Computed values

With HSE06, we obtain for a neutral H interstitial in Sr2In2Al in C2/m (30-atom cell) an electronic density of states near the Fermi level (within about 0.4 eV) of 0.393 states/eV per atom.